First-principles data

| crystal | space group | method | formation enthalpy [eV per atom] |
|---|---|---|---|
| Zn₃Ba₂F₁₀ | C2/m | r2SCAN | -3.3 |
| Pt₄Sb₃As | P-6m2 | r2SCAN | -0.4 |
| YSmS₂Cl₂ | Pmm2 | r2SCAN+rVV10 | -2.5 |
| InSeO₃Cl | Pbca | r2SCAN+rVV10 | -1.3 |
| CsPbBeCl5 | C2/c | r2SCAN+rVV10 | -1.7 |
| Sc₂PtMgO₆ | R-3 | r2SCAN | -2.6 |
| Cu₃LaSi | I4mm | r2SCAN | -0.4 |
| Ba2AuZn6Ga | C2/m | r2SCAN | -0.3 |
| Bi₂HgBaK₂ | Pmc2₁ | r2SCAN+rVV10 | -0.7 |
| Mn₂CaGe₂ | I4/mmm | r2SCAN | -0.5 |
| MoTaB₂ | Amm2 | r2SCAN | -0.7 |
| CsPaTeO6 | Imma | r2SCAN | -2.4 |